Calculated properties

quartz-type GeO2, vacant O site, total magnetic moment 0 μB for q = +2 and 1 μB for q = +1
functional: HSE
remark: one charge is never the lowest (negative U)
trap level Et − Ev (2+/+): 3.22 eV
trap depth Ec − Et (2+/+): 2.37 eV

cubic ZnS, O interstitial
functional: HSE
remark: a lower state may be missing; the host's gap may be too narrow; this method missed its lab check
trap level Et − Ev (+/0): 0.42 eV
donor ionization energy (+/0): 2.95 eV
trap level Et − Ev (0/2-): 2.32 eV
trap depth Ec − Et (0/2-): 1.05 eV

Si_Sn defect in a free-standing SnO monolayer
functional: r²SCAN+rVV10+SOC
remark: an unsure charge correction; such values missed their lab check
trap level Et − Ev (2+/+): 1.16 eV
trap depth Ec − Et (2+/+): 2.24 eV
position of the +2/+1 defect transition level relative to E_vac: -4.70 eV

Mg on Mo's site in free-standing monolayer 2H-MoSe2
functional: r²SCAN+rVV10+SOC
remark: such values missed their lab check
trap level Et − Ev (-/2-): 1.69 eV
trap depth Ec − Et (-/2-): -0.23 eV
position of the -1/-2 defect transition level relative to E_vac: -3.79 eV

tetragonal SrTiO3 (I4/mcm), Mg on Ti's site, net spin 0 μB at charge 0 and 1 μB at charge -1, in a metastable form at charge -1
functional: HSE
remark: one charge is never the lowest (negative U); depends on the cell's size; may include a distortion of the host itself
acceptor ionization energy (0/-): 1.04 eV
trap depth Ec − Et (0/-): 2.31 eV

zincblende CdTe (F-43m), Ru-for-Cd substitution, net spin moment: 1 μB for charge +1, 2 μB for charge 0, metastable defect configuration for charge 0
functional: HSE
trap level Et − Ev (+/0): 0.57 eV
donor ionization energy (+/0): 0.94 eV

Ca adatom defect in free-standing monolayer WSe2 (2H phase)
functional: HSE
remark: depends on the cell's size; such values missed their lab check
acceptor ionization energy (0/-): 2.32 eV
trap depth Ec − Et (0/-): -0.25 eV
position of the 0/-1 defect transition level relative to E_vac: -3.15 eV

CO_S in free-standing monolayer 1T-SnS2
functional: rev-vdW-DF2
remark: such values missed their lab check
trap level Et − Ev (-/2-): 2.17 eV
trap depth Ec − Et (-/2-): -0.68 eV
position of the -1/-2 defect transition level relative to E_vac: -4.78 eV

ferroelectric TaLiO3, Pd-for-Li substitution
functional: HSE
remark: less sure for a partly filled d or f shell; the host's gap is unsure
trap level Et − Ev (+/0): 3.45 eV
donor ionization energy (+/0): 1.97 eV
acceptor ionization energy (0/-): 3.86 eV
trap depth Ec − Et (0/-): 1.57 eV

m-ZrO2, Se-for-O substitution, O site with Zr coordination number 4 and average bond distance 2.21 Å, supercell moment 0 μB for charge +6, 1 μB for charge +5, metastable atomic arrangement for charge +6
functional: HISS
remark: it has rearranged away from the named sites; one charge is never the lowest (negative U); an unsure charge correction; this method missed its lab check
trap level Et − Ev (6+/5+): 1.42 eV
trap depth Ec − Et (6+/5+): 4.71 eV

wurtzite BeO, vacancy-F pair (Va_O–F_O), lowest-energy structure taken separately for each charge
functional: HSE
remark: its two charges lie on unlike sites or axes; not checked against measurements
trap level Et − Ev (+/0): 7.12 eV
d(ET − EV)/dp, +1/0 level: 10 meV/GPa
∂(E_CBM − ε(+1/0))/∂P: 40 meV/GPa

ordered Ga0.75Al0.25P (P-43m), Ni interstitial, ordered alloy
functional: HSE
remark: a lower state may be missing; less sure for a partly filled d or f shell; this method missed its lab check
trap level Et − Ev (+/0): 1.00 eV
donor ionization energy (+/0): 1.29 eV